Calculated properties

Task: estimate the HSE06 result for interstitial Zn in cubic Y2O3 in Ia-3 (remark: a lower state may be missing; the guest may have taken a host atom's site; a further charge may be stable; this method missed its lab check).
Answer: minimum stable charge state -2 e

Task: estimate the r2SCAN with HSE06 band edges result for a Pd interstitial defect (Pd_i) in wurtzite ZnO (remark: a lower state may be missing; a further charge may be stable).
Answer: minimum stable charge state 0.00 e

Q: What does HSE06 give for a Mg interstitial defect (Mg_i) in ZnTe in F-43m (remark: a lower state may be missing; the guest may have taken a host atom's site; this method missed its lab check)?
A: The minimum stable charge state is 0.00 e.

Q: What does r2SCAN+rVV10 with HSE06 band edges give for a C interstitial defect (C_i) in α-As2Te3 (remark: a further charge may be stable; a lower state may be missing; this method missed its lab check)?
A: The minimum stable charge state is 0.00 e.

Task: estimate the HSE06 result for a Ni interstitial defect (Ni_i) in GaAl7N8 in Cm (ordered alloy) (remark: a lower state may be missing; a charge may not be stable; a further charge may be stable; this method missed its lab check).
Answer: minimum stable charge state -2 e

Task: estimate the r2SCAN with HSE06 band edges result for Ru at the Sr position (RuSr) in cubic SrTiO3 in Pm-3m (remark: a charge may not be stable; a further charge may be stable).
Answer: minimum stable charge state -2 e

Task: estimate the DD-RSH-CAM result for C at the Ge position (CGe) in cristobalite-like GeSe2 in I-42d (remark: a further charge may be stable; the carriers may be the host's own).
Answer: minimum stable charge state -2 e

Task: estimate the DD-RSH-CAM result for S on N's site in alpha-Si3N4 in P31c (on the 6c site with 3 Si neighbours at a mean 1.73 Å) (remark: a charge may not be stable; the carriers may be the host's own; this method missed its lab check).
Answer: minimum stable charge state -4 e

Task: estimate the r2SCAN with HSE06 band edges result for a substitutional S atom (SGe) in diamond-cubic Ge in Fd-3m (remark: this method missed its lab check).
Answer: minimum stable charge state 0.00 e

Task: estimate the HSE06 result for a Fe interstitial defect (Fe_i) in cuprite Cu2O (remark: a lower state may be missing; a further charge may be stable; this method missed its lab check).
Answer: minimum stable charge state 0.00 e

Task: estimate the HSE06 result for Re at the In position (ReIn) in zinc-blende InP.
Answer: minimum stable charge state 0.00 e

Task: estimate the HSE06 result for Ru at the Y position (RuY) in YAG (Y3Al5O12) (remark: a charge may not be stable; the carriers may be the host's own).
Answer: minimum stable charge state -3 e

Task: estimate the r2SCAN with HSE06 band edges result for Pt at the Ge position (PtGe) in zinc-blende GeSi (remark: a charge may not be stable).
Answer: minimum stable charge state -2 e

Q: What does DD-RSH-CAM give for interstitial Ta in HfZrO4 in Cmmm (remark: a lower state may be missing; the carriers may be the host's own; a charge may not be stable; this method missed its lab check)?
A: The minimum stable charge state is -3 e.

Q: What does r2SCAN with HSE06 band edges give for interstitial Si in zinc-blende AlAs in F-43m (remark: a lower state may be missing; a charge may not be stable)?
A: The minimum stable charge state is -1 e.

Task: estimate the HSE06 result for a Ti interstitial defect (Ti_i) in B20 RuSi (remark: a lower state may be missing; a further charge may be stable; this method missed its lab check).
Answer: minimum stable charge state 0.00 e